| Compound | Symmetry | Functional | E_form [eV atom⁻¹] |
|---|---|---|---|
| Sr3PbSc2As2O12 | Pn-3m | DFT-r2SCAN | -2.65 |
| Zr3NaSe6 | P-31m, No. 162 | DFT-r2SCAN | -1.59 |